When Pb3 S1 Se1 Sn1 Te2 (No. 42) is calculated with HSE06 (remark: doubtful: the cells may differ in a second way, such as a distortion that only some of them made, so their differences needn't come from the stated change), the relative energy taking the Pmm2 atomic ordering with 46% unlike-species pairs as zero is -7.723 meV atom⁻¹.